With r2SCAN, we obtain for C_O with added H near the a-Al₂O₃/a-InGa₃Zn₂O₈ interface (at a depth of 1.8 Å in amorphous InGa₃Zn₂O₈ from interface 1) (remark: one site in one model; one charge is only metastable; the passivant doesn't stay bonded at the defect; includes a wider rearrangement of the stack; an unsure charge correction; its depth differs with its charge; the same calculation in HSE06 missed its lab check) a (+5/+4) charge transition level above the a-InGa₃Zn₂O₈ VBM of 3.27 eV and a (+3/+2) charge transition level above the a-InGa₃Zn₂O₈ VBM of 2.87 eV.

Calculations on interstitial O near the interface of amorphous HfO2 on amorphous InGa3Zn2O8 (0.1 Å into the amorphous HfO2 from interface 2, bonded to 1 Hf + 2 O at charge +2, bonded to 2 Hf + 1 In at charge -2) with r2SCAN (remark: one site in one model; a metastable level in HSE06; the same calculation in HSE06 missed its lab check) yield a (0/-1) charge transition level above the a-InGa₃Zn₂O₈ VBM of 1.10 eV.